formula  space group  method  band gap Eg neglecting spin-orbit coupling (r2SCAN) [eV]  measured
cesium trifluoromethanolate  P21/c, no. 14  r2SCAN  6.92  -
YCuMgSe3  Cmcm, no. 63  r2SCAN  1.34  -
Tl3PaS4  Cmmm  r2SCAN  0.58  -
LuOF  P21/c  r2SCAN  5.21  -
Se2IBr  C2/c, no. 15  r2SCAN  0.76  -
HfZrNi2Sn2  Pm  r2SCAN  0.56  -
Na2PdS2  Cmc21  r2SCAN  1.19  -
CH6CaN2O10Re2  P-1, no. 2  r2SCAN  3.77  -
Tl2Sc2TeS6  C2/m, no. 12  r2SCAN  1.52  -
K5CuP2  R-3m, no. 166  r2SCAN  1.49  -
SrCa2SnBr8  P2/m  r2SCAN  3.50  -
AgGe2AsSe6  C2/c, no. 15  r2SCAN  0.98  -
Th(C2O4)2·2H2O  C2/c, no. 15  r2SCAN  3.84  -
zinc germanium dinitride  P21/c, no. 14  r2SCAN  2.06  ZnGeN2 (Pna21): band gap 3.2 eV
NaAgBi2S4  I-4m2, no. 119  r2SCAN  0.49  -
C8H6ClI  P1  r2SCAN  2.90  -
C14H12N4O3  P-1, no. 2  r2SCAN  3.31  -
Na3NpHf2N6  C2/m, no. 12  r2SCAN  0.71  -
In3AsSe3  Pmn21, no. 31  r2SCAN  0.55  -
Li2GaAlO4  Pmn21, no. 31  r2SCAN  4.57  -
BaNiTeO6  P312, no. 149  r2SCAN  1.63  -
LaRh(BO3)2  R-3, no. 148  r2SCAN  2.23  -
potassium plumbite  P-1, no. 2  r2SCAN  2.22  -
orthorhombic yttrium molybdate  Pbcn, no. 60  r2SCAN  4.42  Y2Mo3O12 (phase not stated): optical gap 4.1 eV (undoped, sol-gel sample, absorbs water, optical absorption)
RbGaO2  I-42d, no. 122  r2SCAN  3.81  -
Sr7Sn(BO3)6  R-3, no. 148  r2SCAN  4.57  -
Na2Li2ZnTeO6  C2, no. 5  r2SCAN  3.25  -
TlYIn2Br6  R3, no. 146  r2SCAN  3.15  -
PaTeClO6  Imma  r2SCAN  2.36  -
CsAgCu2I4  I222  r2SCAN  2.66  -
SrGa2SnO6  R-3  r2SCAN  3.86  -
C7H14O6P2  C2/c, no. 15  r2SCAN  6.34  -